We ran DFT (PBEsol) on Al2B2N3P in Pmm2 (under 0.5 GPa) and found that its calculated minimum direct energy gap is 1.979 eV. We ran PBE+D3(BJ) on SnO in Pmn21 (+3.6% shear, axes [001] and [100]) and found that its lowest optical-branch frequency at the BZ center (negative for an imaginary mode) is 95.73 cm-1 and its mean high-frequency relative permittivity is 7.484. We ran DFT (PBE) on HfWSe5 in Pmn21 (under 2.5 GPa) and found that its a is 4.861 Å, its unit-cell parameter b is 5.066 Å, its c-axis length is 16.68 Å, its density ρ is 6.122 g/cm3, its average nearest-neighbour interatomic distance is 2.436 Å and its average distance from the Se site to its first coordination shell is 2.519 Å. When MnNiP in P-62m is calculated with r2SCAN meta-GGA, the D(E) averaged from about 0.2 eV below to about 0.2 eV above E_F is 0.608 states/eV per atom, the spin polarisation of the electronic states near the Fermi level is -11.32 % and the maximum site-projected spin moment is 2.981 μB. When In3AlO6 in R3 is calculated with WC, the effective mass of electrons is 0.19 m_e. When PdAu4Cu3Sn4 in C2/m (under 1.5 GPa) is calculated with r2SCAN meta-GGA, the a is 5.774 Å, the unit-cell parameter b is 12.99 Å, the c-axis length is 5.788 Å, the density ρ is 11.95 g/cm3, the average nearest-neighbour interatomic distance is 2.691 Å and the minimum first-shell coordination distance d_min of Au is 2.647 Å. When rock-salt SnP in Fm-3m is calculated with DFT (PBEsol), the a is 5.516 Å, the density ρ is 5.923 g/cm3, the average nearest-neighbour interatomic distance is 2.758 Å, the minimum first-shell coordination distance d_min of Sn is 2.758 Å and the distance from tin to the furthest atom in its first coordination sphere is 2.758 Å. Experimentally, it has a = 5.536 Å (NaCl type, high-pressure phase quenched to ambient, powder X-ray diffraction) and a density of 5.86 g/cm³ (NaCl type, high-pressure phase quenched to ambient, powder X-ray diffraction). When LuAu2 in I4/mmm is calculated with AM05, the D(E) averaged from about 0.2 eV below to about 0.2 eV above E_F is 0.317 states/eV per atom and the Fermi velocity averaged over the Fermi surface is 7.283 10⁵ m/s.